Computed values

| Formula | Space group | Functional | Calculated smallest direct gap [eV] |
|---|---|---|---|
| rhombohedral Al6Ge5 | R-3c | DFT-HSE06 | 1.166 |